At the PET-MAD-S 1.6 (machine-learned potential) level, Nb2GaSn3 [Fdd2, #43] shows a Voigt–Reuss–Hill shear modulus of 36.94 GPa, a VRH Young's modulus of 97.24 GPa, a polycrystalline Poisson's ratio ν (Hill average) of 0.316, a longitudinal wave velocity of the polycrystalline aggregate of 4.207 km s⁻¹, a speed of sound (shear waves, polycrystal) of 2.181 km s⁻¹ and a Debye temperature from elastic wave velocities of 260.2 K.
At the GGA-PBEsol level, CdHg2Zn2S5 [R3m, #160] shows a Voigt–Reuss–Hill shear modulus of 20.74 GPa, a VRH Young's modulus of 56.25 GPa, a c11 of 88.74 GPa, a c12 of 49.74 GPa and a c13 of 48.03 GPa.
According to MACE-MPA-0 (machine-learned potential), YFeGe [P4/nmm] (remark: doubtful: it relaxed to a cell whose proportions differ from the given one's by over 8%) has a Voigt–Reuss–Hill shear modulus of 33.15 GPa, a VRH Young's modulus of 86.41 GPa, a c11 of 128.8 GPa, a c12 of 63.32 GPa, a c13 of 57.14 GPa and a c33 of 76.14 GPa.
At the r²SCAN level, Ag2Mo2O7 [P-1] shows a Voigt–Reuss–Hill shear modulus of 19.52 GPa, a VRH Young's modulus of 53.20 GPa, a polycrystalline Poisson's ratio ν (Hill average) of 0.363, a longitudinal wave velocity of the polycrystalline aggregate of 3.950 km s⁻¹ and a speed of sound (shear waves, polycrystal) of 1.834 km s⁻¹.
At the EAM (force field) level, Ti2Mo5 [R-3m, #166] shows a Voigt–Reuss–Hill shear modulus of 95.47 GPa, a VRH Young's modulus of 246.6 GPa, a c11 of 331.7 GPa, a c12 of 134.4 GPa, a c13 of 126.6 GPa and a c33 of 333.8 GPa.
According to GGA-PBEsol, In2Al4As5Sb [P3m1, #156] has a Voigt–Reuss–Hill shear modulus of 31.77 GPa, a VRH Young's modulus of 81.57 GPa, a c11 of 108.5 GPa, a c12 of 44.39 GPa and a c13 of 32.71 GPa.
According to SevenNet-l3i5 (machine-learned potential), Sn2Pb3Si3 [Amm2] has a Voigt–Reuss–Hill shear modulus of 13.04 GPa, a VRH Young's modulus of 35.67 GPa, a polycrystalline Poisson's ratio ν (Hill average) of 0.367, a longitudinal wave velocity of the polycrystalline aggregate of 3.213 km s⁻¹, a speed of sound (shear waves, polycrystal) of 1.471 km s⁻¹ and a Debye temperature from elastic wave velocities of 154.7 K.
At the EAM (force field) level, FePd2Ni6 [C2/m, #12] shows a Voigt–Reuss–Hill shear modulus of 56.06 GPa, a VRH Young's modulus of 149.6 GPa, a polycrystalline Poisson's ratio ν (Hill average) of 0.335, a longitudinal wave velocity of the polycrystalline aggregate of 4.856 km s⁻¹, a speed of sound (shear waves, polycrystal) of 2.421 km s⁻¹ and a Debye temperature from elastic wave velocities of 353.5 K.